compound	case	theory	remark	free-surface segregation energy from a substitutional site in bulk CuAl2 (negative if bound) (solute on the CuAl2 fracture surface) [eV]
Cl in place of Al at the coincident-lattice interface between the Al-terminated (001) face of θ-CuAl₂ and the N-terminated (0001) face of WC-type TaN	one impurity atom per 1.08 nm², near-coincidence match of 3:15 surface cells, in-plane rotation 15°, misfit accommodated by straining TaN 0.1% and -3.7%	r2SCAN	not checked against measurements; an idealized interface, with no sites tried inside the TaN; may depend strongly on the coverage; a lower, rearranged form isn't counted; the conductor would break within itself first; the fracture surfaces are metastable	-3.73